ferroelectric lithium metaniobate, scandium atom occupying a niobium lattice site (ScNb) by G0W0 from r2SCAN + r2SCAN relaxation energies (remark: less sure for a partly filled d or f shell; the host's gap is unsure; not converged with the cell's size; not checked against measurements) -> ε(2+/+) − E<sub>v</sub> 1.42 eV
amorphous phase of In-Ga-Zn-O with 3:1:1 cation stoichiometry, O atom (bonded to 3 In and 1 Zn; 3.60 Å from the defect) at interstitial H (charge -1; as H on metal; nearest metals In at 1.9 Å, In at 2.2 Å, Ga at 2.8 Å, Zn at 2.9 Å and In at 2.9 Å) by HSE06 on r2SCAN geometries (remark: such values missed their lab check; a learned potential made the glass; usually not the lowest form at this charge; the sign means little, as η is near 1) -> ¹⁷O quadrupolar coupling constant C_Q -2.61 MHz